DFT results

| formula | symmetry | functional | calculated band gap [eV] |
|---|---|---|---|
| Na2TlBr5 | Cmcm | HSE06 | 1.55 |
| zirconium palladium germanide ZrPdGe | Pnma | HSE06 | 0.00 |
| HfTa2Ru | Immm | r2SCAN | 0.00 |
| C4 Fe3 K1 O12 | C2 | r2SCAN+U | 0.57 |
| zirconium rhodium antimonide Zr₂Rh₅Sb | Pbam | HSE06 | 0.00 |
| PbInBr2F | Pmmn | HSE06 | 3.01 |
| ordered Y₂Se₀.₅S₂.₅ | Immm | r2SCAN+rVV10 | 0.72 |
| protactinium hafnium molybdenum oxide PaHfMoO₆ | P3̄1c | HSE06 | 3.06 |
| sodium copper manganese telluride Na₂Cu₂MnTe₄ | C2/m | HSE06 | 0.00 |
| Ag1 Ca1 La1 Se1 Te2 | Cmcm | HSE06 | 1.46 |
| HfTiGaC | P-3m1 | r2SCAN | 0.00 |
| tantalum vanadium fluoride TaVF₆ | R3̄m | HSE06 | 2.08 |